Calculated properties

ZnReO$_{3}$ [#148] (lattice parameters set to ZnMnO$_{3}$ values) was studied in evGW@r²SCAN (remark: doubtful), where its calculated band gap equals 0.5 eV.